DFT results

With GLLB-SC, we obtain for zinc metagermanate ilmenite (at 4.5 GPa) an electron effective mass of 0.28 m_e.

Calculations on CsPbClBr2 in P4/mmm, #123 with LAK yield an electron effective mass of 0.26 m_e.

Calculations on InGa7Te3Se5 in P3m1, #156 (+3.38% shear strain between [11-20] and [0001]) with PBE+D3(BJ) (remark: doubtful: the gap is so narrow that the bands may be inverted) yield an electron effective mass of 0.07 m_e.

Calculations on Sr2ZrSnO6 in Fm-3m, #225 with r²SCAN yield an electron effective mass of 0.38 m_e.

With PBEsol, we obtain for TiO2 (titanium(IV) oxide) in P6_422, #181 an electron effective mass of 1.16 m_e. Experiment gives TiO2 (anatase, I41/amd) an electron mass of 1 m_e (single crystal).

Calculations on BaSrZr2O6 in Pmm2, #25 (+1.2% uniaxial strain along [001]) with LDA yield an electron effective mass of 0.57 m_e.

With PBE, we obtain for SrPbHf2O6 in Pmm2, #25 (remark: doubtful) an electron effective mass of 1.06 m_e.

Calculations on Ba2ZrTiO6 in Amm2, #38 with PBE yield an electron effective mass of 0.71 m_e.

With r²SCAN, we obtain for GeSnO4 in P63mc an electron effective mass of 0.32 m_e.

Calculations on LiAgGa2S4 in I-42m, #121 (+2.4% biaxial strain in the (001) plane) with PBEsol+D3 (remark: doubtful: the differences between the cells may be largely numerical noise or rounding) yield an electron effective mass of 0.22 m_e.

Calculations on WMoO4 in P-6m2, #187 (-3% biaxial strain in the (0001) plane) with MS2 yield an electron effective mass of 0.65 m_e.

Calculations on Sn2SrCaTi4O12 in I4/mmm, #139 with LDA (remark: doubtful) yield an electron effective mass of 0.58 m_e.

Calculations on ScAlGa2N4 in Pm, #6 with PBE yield an electron effective mass of 0.27 m_e.

Calculations on Pb2SnTiO6 in R3m with PBEsol+U yield an electron effective mass of 0.37 m_e.

With PBEsol, we obtain for Zn2STe in Cm, #8 an electron effective mass of 0.12 m_e.

With revPBE+D3(BJ), we obtain for MgGeO3 (magnesium metagermanate) in C2/m, #12 (+1% biaxial strain in the (001) plane) an electron effective mass of 0.36 m_e.